| Formula | System | Theory | Remark | Result |
|---|---|---|---|---|
| isolated neutral Pd–Lu atom pair | lowest state found, impact parameter b = 0, vs. E_cm | scalar-relativistic LDA | not checked against measurements | distance of closest approach (at 1 eV) 1.729 Å; distance of closest approach (at 3 eV) 1.677 Å; distance of closest approach (at 10 eV) 1.556 Å; distance of closest approach (at 30 eV) 1.385 Å; distance of closest approach (at 100 eV) 1.153 Å; distance of closest approach (at 300 eV) 0.936 Å |
| an isolated pair of neutral Co and Kr atoms | lowest electronic state found, head-on collision, by centre-of-mass energy | scalar-relativistic LDA | not checked against measurements | distance of closest approach (at 1 eV) 1.866 Å; distance of closest approach (at 3 eV) 1.703 Å; distance of closest approach (at 10 eV) 1.492 Å; distance of closest approach (at 30 eV) 1.266 Å; distance of closest approach (at 100 eV) 1.009 Å; distance of closest approach (at 300 eV) 0.797 Å |
| isolated neutral Nb–Pd atom pair | lowest state found, impact parameter b = 0, vs. E_cm | scalar-relativistic LDA | not checked against measurements | distance of closest approach (at 1 eV) 1.712 Å; distance of closest approach (at 3 eV) 1.656 Å; distance of closest approach (at 10 eV) 1.530 Å; distance of closest approach (at 30 eV) 1.357 Å; distance of closest approach (at 100 eV) 1.127 Å; distance of closest approach (at 300 eV) 0.909 Å |
| isolated neutral Be–K atom pair | lowest state found, impact parameter b = 0, vs. E_cm | scalar-relativistic LDA | not checked against measurements | distance of closest approach (at 1000 eV) 0.2755 Å; distance of closest approach (at 3000 eV) 0.1516 Å |
| an isolated pair of neutral C and Ca atoms | lowest electronic state found, head-on collision, by centre-of-mass energy | scalar-relativistic MP2 | not checked against measurements | distance of closest approach (at 1000 eV) 0.3211 Å; distance of closest approach (at 3000 eV) 0.1922 Å |
| isolated neutral Ti–Cu atom pair | lowest state found, impact parameter b = 0, vs. E_cm | scalar-relativistic ωB97M-V | not checked against measurements | distance of closest approach (at 1000 eV) 0.516 Å; distance of closest approach (at 3000 eV) 0.3541 Å |
| isolated neutral Co–Hf atom pair | lowest state found, impact parameter b = 0, vs. E_cm | scalar-relativistic LDA | not checked against measurements; lacks spin-orbit coupling, which matters here | distance of closest approach (at 1 eV) 1.498 Å; distance of closest approach (at 3 eV) 1.460 Å; distance of closest approach (at 10 eV) 1.369 Å; distance of closest approach (at 30 eV) 1.230 Å; distance of closest approach (at 100 eV) 1.030 Å |
| isolated neutral S–Hg atom pair | lowest state found, impact parameter b = 0, vs. E_cm | scalar-relativistic MP2 | not checked against measurements | distance of closest approach (at 1 eV) 1.886 Å; distance of closest approach (at 3 eV) 1.764 Å; distance of closest approach (at 10 eV) 1.567 Å; distance of closest approach (at 30 eV) 1.341 Å; distance of closest approach (at 100 eV) 1.073 Å; distance of closest approach (at 300 eV) 0.843 Å |
| an isolated pair of neutral Se and Hg atoms | lowest electronic state found, head-on collision, by centre-of-mass energy | scalar-relativistic r²SCAN | not checked against measurements | distance of closest approach (at 1 eV) 2.006 Å; distance of closest approach (at 3 eV) 1.872 Å; distance of closest approach (at 10 eV) 1.667 Å; distance of closest approach (at 30 eV) 1.440 Å; distance of closest approach (at 100 eV) 1.175 Å; distance of closest approach (at 300 eV) 0.941 Å |
| isolated neutral Sr–Hf atom pair | lowest state found, impact parameter b = 0, vs. E_cm | scalar-relativistic CCSD(T) | not checked against measurements | distance of closest approach (at 300 eV) 0.936 Å; distance of closest approach (at 1000 eV) 0.689 Å; distance of closest approach (at 3000 eV) 0.510 Å |
| isolated neutral F–Tl atom pair | lowest state found, impact parameter b = 0, vs. E_cm | scalar-relativistic Hartree-Fock | not checked against measurements | distance of closest approach (at 300 eV) 0.741 Å; distance of closest approach (at 1000 eV) 0.521 Å; distance of closest approach (at 3000 eV) 0.3529 Å |
| isolated neutral H–He atom pair | lowest state found, impact parameter b = 0, vs. E_cm | scalar-relativistic Hartree-Fock | not checked against measurements | distance of closest approach (at 1 eV) 1.285 Å; distance of closest approach (at 3 eV) 0.886 Å; distance of closest approach (at 10 eV) 0.481 Å; distance of closest approach (at 30 eV) 0.2844 Å; distance of closest approach (at 100 eV) 0.1502 Å; distance of closest approach (at 300 eV) 0.0712 Å |
| isolated neutral Co–Pb atom pair | lowest state found, impact parameter b = 0, vs. E_cm | scalar-relativistic MP2 | not checked against measurements | distance of closest approach (at 300 eV) 0.898 Å |
| isolated neutral Be–C atom pair | lowest state found, impact parameter b = 0, vs. E_cm | scalar-relativistic LDA | not checked against measurements | distance of closest approach (at 1000 eV) 0.1579 Å; distance of closest approach (at 3000 eV) 0.0754 Å |
| isolated neutral N–Lu atom pair | lowest state found, impact parameter b = 0, vs. E_cm | scalar-relativistic Hartree-Fock | not checked against measurements | distance of closest approach (at 1000 eV) 0.4537 Å; distance of closest approach (at 3000 eV) 0.3052 Å |
| isolated neutral Li–Mn atom pair | lowest state found, impact parameter b = 0, vs. E_cm | scalar-relativistic r²SCAN | not checked against measurements | distance of closest approach (at 1 eV) 1.791 Å; distance of closest approach (at 3 eV) 1.497 Å; distance of closest approach (at 10 eV) 1.118 Å; distance of closest approach (at 30 eV) 0.858 Å; distance of closest approach (at 100 eV) 0.615 Å; distance of closest approach (at 300 eV) 0.4174 Å |